Q: What does transition-state theory on r2SCAN+rVV10 give for the reaction MoF6 → MoF5* + F* at a full inhibitor layer of butanal (bound by butanal → C4H7O* + ½ H2; 5.9 per nm²), less one molecule per cell, on bare molybdenum(110) (1.54 nm² slab cell, gas phase at 10 Pa) (remark: not checked against measurements; from a constrained structure, not a true saddle; other bonds change too; the adsorbed precursor is ionized, so this holds only at about one per cell; the inhibitors move aside, over an unknown barrier; the top may be a constrained point on the way into the layer; with estimated vibrations)?
A: The log10 of the frequency factor for reaction of the adsorbed molecule in s⁻¹ at 400 °C is 12.2 and the log10 of the rate constant from the adsorbed state in s⁻¹ at 400 °C is 8.5.

Q: What does RPBE//r2SCAN+rVV10 give for an inhibitor layer of octylphosphonic acid (bound by OctPO3H2 → PC8H18O3* + ½ H2) on bare ruthenium(0001) (cell footprint 1.57 nm²) (remark: r2SCAN+rVV10 missed its lab check on layers' densities and losses)?
A: The differential reaction energy per molecule between coverages of 0 and 0.6 nm⁻² is 0.35 eV.

Q: What does ωB97M-V//r2SCAN+rVV10 give for the reaction O-[C4H12NSi]* + Hf(OiPr)4 → O-Hf(OiPr)3* + [C4H12NSi]OiPr (Hf(OiPr)4 = tetraisopropoxohafnium) at a full inhibitor layer of bis(dimethylamino)dimethylsilane (bound by SiMe2(NMe2)2 + H* → SiC4H12N* + C2H7N; 1.7 per nm²) on amorphous HfO2 with 6.7 OH/nm² (cell footprint 1.19 nm²) (remark: not checked against measurements; crowded by its periodic images; one patch of a glass that a learned potential made)?
A: The activation barrier from the adsorbed state is 1.81 eV.

Q: What does ωB97M-V//r2SCAN+rVV10 give for tricarbonyl(trimethylenemethane)ruthenium adsorbed on a full inhibitor layer of (dimethylamino)dimethyl(octyl)silane (bound by SiMe2(nOct)(NMe2) + H* → SiC10H23* + C2H7N; 2.8 per nm²), less one molecule per cell, on amorphous SiO2 with 4.1 OH per nm² (1.45 nm² cell) (remark: not checked against measurements; one patch of a glass that a learned potential made; the reference layer relaxed to a lower form; the slab has a lower form)?
A: The non-dissociative adsorption energy (negative if bound) is -0.78 eV.

Task: estimate the transition-state theory on rev-vdW-DF2//r2SCAN+rVV10 result for the reaction HfCp(NMe2)3 → Hf(C5H5)(NMe2)2* + NMe2* (HfCp(NMe2)3 = (cyclopentadienyl)tris(dimethylamido)hafnium) on bare Pt(111) (1.07 nm² cell, gas at 10 Pa) (remark: this method missed its lab check on sticking probabilities; crowded by its periodic images; its electronic state is in doubt; other bonds change too; the saddle covers only part of the step; the saddle may be that of another motion).
Answer: log10 of the rate constant from the adsorbed state in s⁻¹ at 250 °C 9.7

Task: estimate the rev-vdW-DF2//r2SCAN+rVV10 result for bis(acetylacetonato)dioxomolybdenum adsorbed on bare TiN(100) (1.78 nm² cell) (remark: not checked against measurements; crowded by its periodic images; the adsorbed molecule has a nearly broken bond).
Answer: non-dissociative adsorption energy (negative if bound) -4.64 eV

Q: What does optB88-vdW//r2SCAN+rVV10 give for the reaction [C4H7O2]* + HfCl4 → Cl* + [C4H7O2]HfCl3* at a full inhibitor layer of butanoic acid (bound by nPrCOOH → C4H7O2* + ½ H2; 6.1 per nm²) on bare copper(111) (cell footprint 1.48 nm²) (remark: not checked against measurements)?
A: The final-state energy with products adsorbed, relative to reactants at infinite separation is 0.23 eV.

Task: estimate the transition-state theory on HSE06-D3(BJ)//r2SCAN+rVV10 result for the reaction Ru(tmm)(CO)3 → Ru(tmm)(CO)2* + CO (Ru(tmm)(CO)3 = tricarbonyl(trimethylenemethane)ruthenium) at a full inhibitor layer of butylphosphonic acid (bound by BuPO3H2 + OH* → PC4H10O3* + H2O; 3.4 per nm²), less one molecule per cell, on Mo native oxide, modeled as a-MoO3 with 4.1 OH/nm² (1.46 nm² slab cell, gas phase at 10 Pa) (remark: not checked against measurements; a structure isn't fully relaxed; from a constrained structure, not a true saddle; one patch of a glass that a learned potential made; the reference layer relaxed to a lower form; with estimated vibrations).
Answer: log10 of the site-normalised net rate (s⁻¹) at 150 °C, parallel reactions not considered -22.9, log10 of the site-normalised net rate (s⁻¹) at 250 °C, parallel reactions not considered -18.5 and log10 of the site-normalised net rate (s⁻¹) at 350 °C, parallel reactions not considered -15.4

Q: What does transition-state theory on rev-vdW-DF2//r2SCAN+rVV10 give for the reaction Hf(NMe2)4 → C8H23HfN4* + H* (by C-H scission; Hf(NMe2)4 = tetrakis(dimethylamido)hafnium) at a full inhibitor layer of butanethiol (bound by BuSH → C4H9S* + H*; 4.4 per nm²) on bare NiSi(010), in the setting Pnma, whose b is the shortest axis (1.13 nm² cell, gas at 10 Pa) (remark: not checked against measurements; a product has no bond to the surface, and might desorb; the slab has a lower form; with estimated vibrations)?
A: The decadic logarithm of the reverse reaction rate constant, k in s⁻¹, at 250 °C is 4.0.

Q: What does transition-state theory on optB88-vdW//r2SCAN+rVV10 give for the reaction Hf(NMe2)4 → Hf(NMe2)3* + NMe2* (Hf(NMe2)4 = tetrakis(dimethylamido)hafnium) at a full inhibitor layer of aniline (bound by aniline → C6H6N* + ½ H2; 2.7 per nm²), less one molecule per cell, on bare tungsten(110) (1.48 nm² slab cell, gas phase at 10 Pa) (remark: not checked against measurements; from a constrained structure, not a true saddle; the product can fall back, so it assumes a further step that takes 1 s; with estimated vibrations)?
A: The log10 of the site-normalised net rate (s⁻¹) at 150 °C, parallel reactions not considered is -18.2, the log10 of the site-normalised net rate (s⁻¹) at 250 °C, parallel reactions not considered is -18.5 and the log10 of the site-normalised net rate (s⁻¹) at 350 °C, parallel reactions not considered is -18.7.

Task: estimate the transition-state theory on HSE06-D3(BJ)//r2SCAN+rVV10 result for isopropoxodimethylaluminium adsorbed on a full inhibitor layer of (dimethylamino)trimethylsilane (bound by SiMe3(NMe2) + H* → SiC3H9* + C2H7N; 2.7 per nm²) on amorphous Al2O3 with 7.2 OH per nm² (1.11 nm² cell) (remark: not checked against measurements; one patch of a glass that a learned potential made; the slab has a lower form; with estimated vibrations).
Answer: log10 of the molecular desorption rate constant in s⁻¹ at 150 °C 6.7, log10 of the molecular desorption rate constant in s⁻¹ at 250 °C 9.6 and log10 of the molecular desorption rate constant in s⁻¹ at 350 °C 11.5

Task: estimate the optB88-vdW//r2SCAN+rVV10 result for H2 adsorbed on hydroxylated monoclinic ZrO2(-111), with 4.5 bridging OH per nm², carrying the product of O-H* + MoO2(acac)2 → O-MoO2(acac)* + Hacac (cell footprint 1.33 nm²) (remark: not checked against measurements).
Answer: non-dissociative adsorption energy (negative if bound) -0.17 eV

Q: What does r2SCAN+rVV10 give for the reaction MoH(C5H5)2* + H2 → MoH2(C5H5)* + CpH on β-Si3N4(0001) with 6.0 OH and 6.0 NH per nm², carrying the product of O-H* + MoCp2H2 → O-MoH(C5H5)2* + H2 (cell footprint 1.50 nm²) (remark: not checked against measurements; the gaseous product is hardly bound there; the slab has a lower form)?
A: The final-state energy with products adsorbed, relative to reactants at infinite separation is 2.05 eV.